DFT results

Crystal & Space group & System & Method & Surface energy [J/m²] \\
\hline
molybdenite (molybdenum disulfide) & P6_3/mmc & (0001) slab & r2SCAN+D4 & 0.17 \\